Ge32Se63S5 glass (at.%) was studied in r²SCAN+rVV10 (remark: a learned potential made the glass), where its dens. equals 4.04 g/cm3. amorphous Si58Al33B9 oxide was studied in r²SCAN+rVV10 (remark: a learned potential made the glass), where its dens. equals 2.45 g/cm3. Within a learned potential, Ga12Si16As25Te33.8Se13.2 glass (at.%) is found to have a ρ_mass of 4.536 g/cm3, a total atom concentration of 32.075 atoms/nm³ and an average CN of 2.912. Fe65Ni11B24 glass (at.%) was studied in r2SCAN meta-GGA (remark: a learned potential made the glass), where its mass density ρm equals 7.402 g/cm3, its mean coordination number (MCN) equals 12.07, its bond length averaged over all bonds equals 2.435 Å and its ΔE_form equals 0.002 eV per atom.